{"formula": "β-LiAg", "sg": "Pm-3m, no. 221", "xc": "WC", "remark": "doubtful", "mean carrier speed at the Fermi energy [10⁵ m/s]": 8.776}
{"formula": "NiSnN2", "sg": "P3m1", "xc": "BLYP", "formation energy per atom [eV per atom]": 0.5}